DFT results

Within DFT-PBEsol, Ga1 Ge3 Lu3 O14 Si1 [C2/m] (remark: doubtful: the cell and its end members may not have kept one structure) is found to have a mixing enthalpy with respect to R-3m Lu4SiGe3O14 and R-3m Ga4SiGe3O14 of -8.393 meV atom⁻¹.